Calculated properties

With scalar-relativistic LDA, we obtain for an isolated system of one neutral nitrogen atom and one neutral magnesium atom (lowest electronic state found, head-on collision, vs. center-of-mass energy) (remark: not checked against measurements) a classical turning point at 1 eV of 1.498 Å, a classical turning point at 3 eV of 1.396 Å, a classical turning point at 10 eV of 1.188 Å, a classical turning point at 30 eV of 0.929 Å, a classical turning point at 100 eV of 0.654 Å and a classical turning point at 300 eV of 0.4623 Å.